* α-cristobalite SiO2(101) with 4.9 single silanols per nm², band of the C-C stretch of CH2 bonded to two C (mixed with the bend of CH bonded to two C and Ru; one mode per cell) at the reacting site after the step Ru(chd)(CO)3 → Ru(chd)(CO)2* + CO (chd = 1,3-cyclohexadiene), 1.6 nm² cell: r2SCAN+rVV10 (remark: such values missed their lab check in r2SCAN+rVV10; the product may have lower forms) harmonic wavenumber 851 cm-1